First-principles data

Li$_2$O (No. 225), +0.8% biaxial strain in the (111) plane by GGA-PBE -> energy relative to the unstrained structure 0.563 meV/atom, average of the two in-plane principal stresses (tension taken as positive) 1.337 GPa
RuTiO$_4$ (No. 14), +2.25% shear strain between [001] and [010] by MACE-MPA-0 (machine-learned potential) -> energy relative to the unstrained structure 1.579 meV/atom, shearing stress (τ) 2.243 GPa
CoAg (P-6m2), -3% biaxial strain in the (11-20) plane, other dimensions held by MACE-MPA-0 (machine-learned potential) -> energy relative to the unstrained structure 25.89 meV/atom, average of the two in-plane principal stresses (tension taken as positive) -10.20 GPa
Sn2Ge5Si (I-42m), +2% biaxial strain in the (001) plane by LDA -> energy relative to the unstrained structure 6.923 meV/atom, average of the two in-plane principal stresses (tension taken as positive) 2.223 GPa
GeSi9 (I-4), -0.8% biaxial strain in the (001) plane by GGA-PBEsol -> energy relative to the unstrained structure 1.335 meV/atom, average of the two in-plane principal stresses (tension taken as positive) -1.358 GPa
WMoS3Se (P3m1), +3% biaxial strain in the (0001) plane, other dimensions held by MACE-MPA-0+D3(BJ) (machine-learned potential) -> energy relative to the unstrained structure 28.81 meV/atom, average of the two in-plane principal stresses (tension taken as positive) 7.700 GPa
Al$_3$GaO$_6$ (No. 8), +2.4% shear strain between [100] and [010] by PET-MAD-S 1.6 (machine-learned potential) -> energy relative to the unstrained structure 2.115 meV/atom, shearing stress (τ) 2.943 GPa
ZrGeSi4N8 (Pm), +2% uniaxial strain along [001] by GFN1-xTB (tight binding) -> energy relative to the unstrained structure 1.834 meV/atom, applied uniaxial stress (σ > 0 for tension) 2.467 GPa
GaInAsSb (No. 25), -1.2% biaxial strain in the (001) plane by GGA-PBE -> energy relative to the unstrained structure 2.081 meV/atom, average of the two in-plane principal stresses (tension taken as positive) -0.898 GPa
MoW (No. 65), +1.5% uniaxial strain along [001], other dimensions held by MACE-MPA-0 (machine-learned potential) -> energy relative to the unstrained structure 5.440 meV/atom, applied uniaxial stress (σ > 0 for tension) 7.144 GPa
Al2B3N4P (Imm2), +1.12% shear strain between [001] and [100] by GGA-PBE -> energy relative to the unstrained structure 0.707 meV/atom, shearing stress (τ) 2.272 GPa
Hg (No. 191), -0.8% uniaxial strain along [0001] by r²SCAN -> energy relative to the unstrained structure 0.246 meV/atom, applied uniaxial stress (σ > 0 for tension) -0.194 GPa, avg. Fermi velocity v$_F$ 10.68 10⁵ m/s
PbSrCl$_4$ (No. 166), +3% uniaxial strain along [11-20] by LDA -> energy relative to the unstrained structure 2.399 meV/atom, applied uniaxial stress (σ > 0 for tension) 0.989 GPa
Zn$_2$STe (No. 115), -1.5% biaxial strain in the (110) plane by PET-OMAD-S (machine-learned potential) -> energy relative to the unstrained structure 2.592 meV/atom, average of the two in-plane principal stresses (tension taken as positive) -1.191 GPa
β-K$_2$CO$_3$ (No. 15), +1.5% uniaxial strain along [010], other dimensions held by r²SCAN -> energy relative to the unstrained structure 0.563 meV/atom, applied uniaxial stress (σ > 0 for tension) 1.133 GPa
LuSi$_2$NbO$_8$ (No. 119), -3% biaxial strain in the (001) plane by SevenNet-l3i5+D3(BJ) (machine-learned potential) -> energy relative to the unstrained structure 26.43 meV/atom, average of the two in-plane principal stresses (tension taken as positive) -13.51 GPa
NbTaAsP (No. 25), -1.5% biaxial strain in the (001) plane by MACE-MPA-0 (machine-learned potential) -> energy relative to the unstrained structure 9.274 meV/atom, average of the two in-plane principal stresses (tension taken as positive) -6.063 GPa
AlMn$_2$B$_2$ MAB phase, -0.8% uniaxial strain along [100] by PET-OMat-S (machine-learned potential) -> energy relative to the unstrained structure 0.697 meV/atom, applied uniaxial stress (σ > 0 for tension) -3.101 GPa
Ga4SbAs2P (P-42m), +2% biaxial strain in the (001) plane by GGA-PBEsol -> energy relative to the unstrained structure 5.817 meV/atom, average of the two in-plane principal stresses (tension taken as positive) 1.897 GPa
MoSeTe (P63mc), +0.5% biaxial strain in the (0001) plane by PET-OMat-S+D3(BJ) (machine-learned potential) -> energy relative to the unstrained structure 0.646 meV/atom, average of the two in-plane principal stresses (tension taken as positive) 0.943 GPa
GeBiGa3Te7 (P3m1), -0.75% biaxial strain in the (0001) plane by r2SCAN+rVV10 -> energy relative to the unstrained structure 0.922 meV/atom, average of the two in-plane principal stresses (tension taken as positive) -0.719 GPa
MoLiN$_2$ (No. 160), +1% biaxial strain in the (10-10) plane by SevenNet-l3i5 (machine-learned potential) -> energy relative to the unstrained structure -1.275 meV/atom, average of the two in-plane principal stresses (tension taken as positive) 0.383 GPa
ZnSnO3 (R3m), +2.4% biaxial strain in the (0001) plane by r2SCAN+rVV10 -> energy relative to the unstrained structure 9.379 meV/atom, average of the two in-plane principal stresses (tension taken as positive) 5.476 GPa
CuAgCl$_2$ (No. 156), +2.4% biaxial strain in the (0001) plane by MACE-MPA-0+D3(BJ) (machine-learned potential) -> energy relative to the unstrained structure 2.072 meV/atom, average of the two in-plane principal stresses (tension taken as positive) 0.642 GPa
PdCoFe$_6$ (No. 38), +2.25% shear strain between [100] and [010] by EAM (force field) -> energy relative to the unstrained structure 2.198 meV/atom, shearing stress (τ) 2.625 GPa
TiZr$_2$HfO$_8$ (No. 6), -2.25% biaxial strain in the (100) plane, other dimensions held by PET-OMat-S+D3(BJ) (machine-learned potential) -> energy relative to the unstrained structure 15.66 meV/atom, average of the two in-plane principal stresses (tension taken as positive) -10.41 GPa
Ruddlesden–Popper Mn$_2$Ca$_3$O$_7$ (No. 36), +1.5% uniaxial strain along [001] by PET-OMat-S (machine-learned potential) -> energy relative to the unstrained structure 1.181 meV/atom, applied uniaxial stress (σ > 0 for tension) 2.163 GPa
Cu$_2$Li$_2$NCl (No. 71), +1% biaxial strain in the (010) plane by GGA-PBEsol -> energy relative to the unstrained structure 0.602 meV/atom, average of the two in-plane principal stresses (tension taken as positive) 0.596 GPa
CuAu-ordered Ga$_2$SbAs, +3.38% shear strain between [110] and [001] by GGA-PBEsol -> energy relative to the unstrained structure 3.856 meV/atom, shearing stress (τ) 1.443 GPa
LuScO3 (R3m), +3% uniaxial strain along [0001] by PET-OMat-S (machine-learned potential) -> energy relative to the unstrained structure 5.975 meV/atom, applied uniaxial stress (σ > 0 for tension) 4.941 GPa
Sn$_2$GeSi$_5$ (No. 8), +1% uniaxial strain along [100] by GGA-PBE -> energy relative to the unstrained structure 0.821 meV/atom, applied uniaxial stress (σ > 0 for tension) 1.043 GPa
Zn$_4$MgO$_5$ (No. 160), -2% biaxial strain in the (10-10) plane by MACE-MPA-0 (machine-learned potential) -> energy relative to the unstrained structure 5.851 meV/atom, average of the two in-plane principal stresses (tension taken as positive) -3.744 GPa